First-principles data

compound, space group, system, method, remark, conduction band minimum below the vacuum level [eV]
Gd₃CuO₆, P1̄, "(1 1 0) slab, 11.8 Å film", HISS, "doubtful: the cells may differ in a second way, such as a distortion that only some of them made, so their differences needn't come from the stated change", 4.5
Mg₃Zn₃S₅Se, Cm, "(0 1 0) slab, 11.8 Å film", HSE, -, 3.0
Sn₂STe, Pmc2₁, "(0 1 0) slab, 9.2 Å film", GGA-PBEsol, -, 4.3
Sc5GaN6, C2/m, "(010) surface, 14.1 Å film", r²SCAN, -, 2.6